formula	space group	system	theory	remark	result
tetragonal HgAg₂O₄	#88	Zn-on-Ag substitution, 1 in every 8 substituted	PBEsol	doubtful: the moment doesn't fit the electron count, so bands are partly filled on this k-mesh	net spin magnetic moment per cell 0.895 μ_B; highest spin magnetic moment among all atomic sites 0.161 μ_B
Ca5GaGe2	I4/mcm	Sb substituting for Ge, 1 in 8	HSE06	-	near-Fermi-level density of states (DOS, window half-width ≈ 0.4 eV) 0.458 states/eV per atom
orthorhombic Hg₂MgS₃	#36	-	PBEsol	-	reciprocal of the direction-averaged inverse hole effective mass 0.300 m0; arithmetic mean of the Voigt and Reuss shear moduli 16.12 GPa; polycrystalline Young's modulus (Hill) 44.32 GPa; max. Γ phonon freq. (computed cell) 343.9 cm^-1; polycrystalline Poisson's ratio ν (Hill average) 0.374; polycrystalline longitudinal elastic wave velocity vl 3.687 km/s
monoclinic Mo₃Ta₅	#12	-	EAM (force field)	-	lowest q = 0 optical phonon frequency ν_opt (minus sign if imaginary) 82.02 cm^-1
cubic ZrCa₆Se₈	#225	neutral Zr antisite on the Ca site, relative to the pure elements, supercell of 30 atoms	PET-OMat-S+D3(BJ) (machine-learned potential)	-	ΔEf 2.2 eV
wurtzite zinc sulfide	#186	Mo-on-Zn substitution, 1 in every 18 substituted	SevenNet-0 (machine-learned potential)	-	energy of substitution 2.3 eV
PtNbSeSTe₂	-	sheet	rSCAN	-	calculated Eg 0.0 eV
hexagonal GaZnZr₄C₂	#187	-	EV93	-	near-Fermi-level density of states (DOS, window half-width ≈ 0.2 eV) 0.619 states/eV per atom
Pt2SSe3	Cm	sheet, 2 layers	rVV10	doubtful	electron affinity χ 5.1 eV
rhombohedral In₃Mg₂	#166	(0001) surface plane, 12.2 Å thick film	r2SCAN	-	average nearest-neighbor distance ⟨dNN⟩ 3.137 Å; distance between the top and bottom atomic planes of the slab 9.803 Å; shortest interatomic distance d_min 3.117 Å
monoclinic Sn₅Ge₄Si₃	#8	neutral Si antisite on the Sn site (next to 1 Ge, 1 Si and 2 Sn), relative to the pure elements, supercell of 36 atoms	LDA	doubtful: it includes the strain energy of another functional's geometry	ΔEf -0.2 eV
tetragonal gadolinium vanadate	#141	-	r2SCAN	-	highest spin magnetic moment among all atomic sites 6.879 μ_B